Calculations on Ir on Pt's site beside a vacancy of Se in free-standing monolayer 1T-PtSe2 with HSE06 yield a most stable charge with Fermi level in mid gap of 0.00 e, a highest stable charge of 1 e and a lowest stable charge of -1 e.
Calculations on an adatom of Ti on free-standing monolayer 1T-PtS2 with r2SCAN+rVV10 yield a most stable charge with Fermi level in mid gap of 0.00 e.
With r2SCAN+rVV10, we obtain for C on B's site beside P on N's site in free-standing monolayer h-BN a most stable charge with Fermi level in mid gap of 0.00 e.
With HSE06, we obtain for Cl adatom on free-standing monolayer GaS a most stable charge with Fermi level in mid gap of 0.00 e, a highest stable charge of 1 e and a lowest stable charge of -1 e.
With dielectric-dependent range-separated hybrid r2SCAN, we obtain for Ni adatom on free-standing monolayer InSe a most stable charge with Fermi level in mid gap of 1 e, a highest stable charge of 1 e and a lowest stable charge of -1 e.
Calculations on La_W in free-standing monolayer 2H-WS2 with rev-vdW-DF2 (remark: a further charge may be stable) yield a most stable charge with Fermi level in mid gap of -1 e.
Calculations on Hf interstitial inside the layer of free-standing monolayer 1T-HfS2 with dielectric-dependent range-separated hybrid r2SCAN (remark: a further charge may be stable) yield a most stable charge with Fermi level in mid gap of 2 e, a highest stable charge of 2 e and a lowest stable charge of 0.00 e.
With HSE06, we obtain for Pt on Pd's site in free-standing monolayer PdS2 (pentagonal) a most stable charge with Fermi level in mid gap of 0.00 e and an only stable charge of 0.00 e.
With r2SCAN+rVV10, we obtain for interstitial N inside the layer in free-standing monolayer 2H-MoS2 a most stable charge with Fermi level in mid gap of 0.00 e.
With r2SCAN+rVV10, we obtain for the Zr_Mo-V_Te defect pair in a free-standing 2H-MoTe2 monolayer a most stable charge with Fermi level in mid gap of -1 e.
Calculations on Si on Mo's site in free-standing monolayer MoSi2N4 with HSE06 yield a most stable charge with Fermi level in mid gap of -1 e, a highest stable charge of 1 e and a lowest stable charge of -2 e.
Calculations on O on an outer site of S in free-standing monolayer TiS3 with dielectric-dependent range-separated hybrid r2SCAN yield a most stable charge with Fermi level in mid gap of 0.00 e and an only stable charge of 0.00 e.
With HSE06, we obtain for interstitial Ga inside the layer in free-standing monolayer GaTe a most stable charge with Fermi level in mid gap of 1 e, a highest stable charge of 1 e and a lowest stable charge of -1 e.
With HSE06, we obtain for Se_W in free-standing monolayer 2H-WSe2 under 2% biaxial tensile strain a most stable charge with Fermi level in mid gap of 0.00 e, a highest stable charge of 1 e and a lowest stable charge of -1 e.
With rev-vdW-DF2, we obtain for the opposite-side S divacancy in free-standing 1T-phase monolayer SnS2 a most stable charge with Fermi level in mid gap of 0.00 e.
With HSE06, we obtain for Ti on P's site in free-standing monolayer phosphorene a most stable charge with Fermi level in mid gap of 0.00 e and an only stable charge of 0.00 e.
With HSE06, we obtain for Cr substitutional at the Zr site of freestanding single-layer 1T-ZrSe2 a most stable charge with Fermi level in mid gap of -1 e, a highest stable charge of 0.00 e and a lowest stable charge of -1 e.
Calculations on the opposite-side Se divacancy in free-standing 1T-phase monolayer HfSe2 with rev-vdW-DF2 (remark: a further charge may be stable) yield a most stable charge with Fermi level in mid gap of 1 e.
With dielectric-dependent range-separated hybrid r2SCAN, we obtain for N_S in free-standing puckered monolayer SnS a most stable charge with Fermi level in mid gap of -1 e, a highest stable charge of 1 e and a lowest stable charge of -1 e.
Calculations on W_Te in free-standing monolayer 2H-WTe2 with dielectric-dependent range-separated hybrid r2SCAN yield a most stable charge with Fermi level in mid gap of 0.00 e, a highest stable charge of 1 e and a lowest stable charge of -1 e.
Calculations on the Au adatom adsorbed above the outer S atomic plane of free-standing monolayer Janus 2H-WSSe with rev-vdW-DF2 yield a most stable charge with Fermi level in mid gap of 0.00 e.
Calculations on O on Sb's site in free-standing monolayer antimonene (buckled honeycomb) with r2SCAN+rVV10 yield a most stable charge with Fermi level in mid gap of 0.00 e.
Calculations on Mo interstitial inside the layer of free-standing monolayer 2H-MoSe2 with rev-vdW-DF2 yield a most stable charge with Fermi level in mid gap of 0.00 e.
Calculations on Al substitutional at the Sn site of freestanding single-layer 1T-SnSe2 with r2SCAN+rVV10 yield a most stable charge with Fermi level in mid gap of -1 e.